Compound, Symmetry, Method, Result, experimental value
ScInTe3, R3m, r2SCAN, density 5.21 g/cm³; energy above competing phases 14 meV/atom; cohesive energy 3.58 eV/atom, -
KCd(NO2)3, R3, r²SCAN+rVV10, density 3.30 g/cm³; energy above competing phases 112 meV/atom; cohesive energy 3.82 eV/atom, -
PtGeSe, Pca21, r²SCAN+rVV10, density 10.45 g/cm³; energy above competing phases -201 meV/atom; cohesive energy 4.92 eV/atom, "density 10.52 g/cm³ (orthorhombic, X-ray density)"
NbPdB, Cmcm, r²SCAN+rVV10, density 9.39 g/cm³; energy above competing phases 1 meV/atom; cohesive energy 6.50 eV/atom; states at Fermi level 0.43 per eV per atom, -
KScO2, R-3m, r²SCAN+rVV10, density 3.57 g/cm³; energy above competing phases -126 meV/atom; cohesive energy 5.80 eV/atom, "density 3.46 g/cm³ (α-NaFeO2 type, powder)"
Al2Ge2O7, P-31m, r2SCAN, density 3.82 g/cm³; energy above competing phases 25 meV/atom; cohesive energy 5.62 eV/atom, -
cesium ferrate(VI), Pnma, r2SCAN, density 4.36 g/cm³; energy above competing phases -151 meV/atom; cohesive energy 4.07 eV/atom, -
Mg3NiGa3, C2/m, r2SCAN, density 4.53 g/cm³; energy above competing phases 33 meV/atom; cohesive energy 2.84 eV/atom; states at Fermi level 0.33 per eV per atom, -
ZrNb2N, P4/nmm, r2SCAN, density 7.86 g/cm³; energy above competing phases 50 meV/atom; cohesive energy 6.76 eV/atom; states at Fermi level 0.52 per eV per atom, -
D03 Ta3W, Fm-3m, revTPSS, density 17.72 g/cm³; states at Fermi level 0.98 per eV per atom, -
SrCa3Ni, P-1, r²SCAN+rVV10, density 2.47 g/cm³; energy above competing phases 43 meV/atom; cohesive energy 2.70 eV/atom; states at Fermi level 0.76 per eV per atom, -
Lu7TiTa8O32, C2, r²SCANh, density 9.29 g/cm³; energy above competing phases 9 meV/atom, -
Ag7ZnCr8Hf8S32, Fmm2, r2SCAN, density 5.40 g/cm³; energy above competing phases 22 meV/atom; cohesive energy 4.68 eV/atom; states at Fermi level 0.20 per eV per atom, -
Ni2TiSn, Fm-3m, r2SCAN, density 8.45 g/cm³; energy above competing phases 55 meV/atom; cohesive energy 4.74 eV/atom; states at Fermi level 0.58 per eV per atom, "density 8.35 g/cm³ (AlCu2Mn type, powder, X-ray density)"
molybdenum sesquioxide, P4/mbm, r2SCAN, density 5.95 g/cm³; energy above competing phases 131 meV/atom; cohesive energy 5.72 eV/atom; states at Fermi level 0.16 per eV per atom, -
TiMnFe4, F-43m, r2SCAN, density 7.02 g/cm³; energy above competing phases -8 meV/atom; cohesive energy 4.55 eV/atom; states at Fermi level 0.43 per eV per atom, -